Calculated properties

Within rVV10, C11H17NO3 in P1 (under uniaxial strain of -0.75% in the [001] direction) is found to have a distance from hydrogen to the furthest atom in its first coordination sphere of 1.105 angstrom and a strain averaged over the two transverse directions of 0.172 %.
Within r2SCAN+D3(BJ), C12H12S4 in P2_1/c (at a pressure of 8 GPa) is found to have a distance from hydrogen to the furthest atom in its first coordination sphere of 1.091 angstrom and a ΔV/V of -21.13 %.
Within r2SCAN+rVV10, Si2H2Cl4 in P2_1/c (under uniaxial strain of +0.5% in the [001] direction) is found to have a distance from hydrogen to the furthest atom in its first coordination sphere of 1.475 angstrom.
Within HSE06+D3, C3H3BrO2 in Cmc2_1 (at a pressure of 2 GPa) is found to have a distance from hydrogen to the furthest atom in its first coordination sphere of 1.098 angstrom and a ΔV/V of -11.18 %.
Within r2SCAN, CoLaH5 in Immm (at a pressure of 8 GPa) is found to have a distance from hydrogen to the furthest atom in its first coordination sphere of 1.857 angstrom and a ΔV/V of -7.753 %.
Within HSE06+D3, C10H8N6 in P2_1 (at a pressure of 0.5 GPa) is found to have a distance from hydrogen to the furthest atom in its first coordination sphere of 1.083 angstrom and a ΔV/V of -3.961 %.
C20H16Br2 in P-1 (at a pressure of 3 GPa) was studied in HSE06+D3, where its distance from hydrogen to the furthest atom in its first coordination sphere equals 1.083 angstrom and its ΔV/V equals -15.63 %.
Within HSE06+D3, C14H4S12 in P-1 is found to have a distance from hydrogen to the furthest atom in its first coordination sphere of 1.084 angstrom.
C12H10CuN12 in P-1 ((001) in-plane biaxial strain of -1.5%) was studied in r2SCAN+D3(BJ), where its distance from hydrogen to the furthest atom in its first coordination sphere equals 1.083 angstrom and its out-of-plane strain ε⊥ for the (001) orientation equals 0.877 %.
C7H8S in P2_1 ((010) in-plane biaxial strain of +1.2%) was studied in r2SCAN+D3(BJ), where its distance from hydrogen to the furthest atom in its first coordination sphere equals 1.349 angstrom and its out-of-plane strain ε⊥ for the (010) orientation equals -1.447 %.
Within HSE06+D3, C9H7N5 in P-1 (at a pressure of 4.5 GPa) is found to have a distance from hydrogen to the furthest atom in its first coordination sphere of 1.086 angstrom and a ΔV/V of -17.75 %.
C4H20B4Cl2N2O6 in P-1 was studied in HSE06+D3, where its distance from hydrogen to the furthest atom in its first coordination sphere equals 1.088 angstrom.
C10H22 (decane) in P-1 (at a pressure of 0.5 GPa) was studied in HSE06+D3, where its distance from hydrogen to the furthest atom in its first coordination sphere equals 1.096 angstrom and its ΔV/V equals -4.111 %.
C20H8S2 in P2_1/c was studied in r2SCAN+D3(BJ), where its distance from hydrogen to the furthest atom in its first coordination sphere equals 1.084 angstrom.
Within HSE06+D3, C18H12N4 in P-1 (at a pressure of 2 GPa) is found to have a distance from hydrogen to the furthest atom in its first coordination sphere of 1.091 angstrom and a ΔV/V of -12.28 %.
Within r2SCAN+D3(BJ), C8H10N2O6 in P1 (under uniaxial strain of +1.2% in the [100] direction) is found to have a distance from hydrogen to the furthest atom in its first coordination sphere of 1.097 angstrom and a strain averaged over the two transverse directions of -0.392 %.
C6H4ClNO in P21 was studied in r2SCAN+D3(BJ), where its distance from hydrogen to the furthest atom in its first coordination sphere equals 1.082 angstrom.
Within r2SCAN+D3(BJ), C7H4NiO2S7 in C2/c (at a pressure of 1 GPa) is found to have a distance from hydrogen to the furthest atom in its first coordination sphere of 1.091 angstrom and a ΔV/V of -6.063 %.
Within r2SCAN+D3(BJ), C22H4F8O2 in P-1 (at 4 GPa) is found to have a distance from hydrogen to the furthest atom in its first coordination sphere of 1.080 angstrom and a ΔV/V of -13.95 %.
C14H10N4S4 in C2/m (under uniaxial strain of -1.2% in the [001] direction) was studied in r2SCAN+D3(BJ), where its distance from hydrogen to the furthest atom in its first coordination sphere equals 1.082 angstrom and its strain averaged over the two transverse directions equals 0.268 %.
Within r2SCAN+D3(BJ), C11H7AuIN in P-1 is found to have a distance from hydrogen to the furthest atom in its first coordination sphere of 1.084 angstrom.
C16H4F10N4 in P-1 (at a pressure of 4 GPa) was studied in r2SCAN+D3(BJ), where its distance from hydrogen to the furthest atom in its first coordination sphere equals 1.082 angstrom and its ΔV/V equals -14.05 %.
Within HSE06, γ-MgH2 in Pbcn (-1.6% uniaxial strain along [010]) is found to have a distance from hydrogen to the furthest atom in its first coordination sphere of 1.980 angstrom and a strain averaged over the two transverse directions of 0.340 %.
C10H5Cl2NO2 in P-1 was studied in HSE06+D3, where its distance from hydrogen to the furthest atom in its first coordination sphere equals 1.085 angstrom.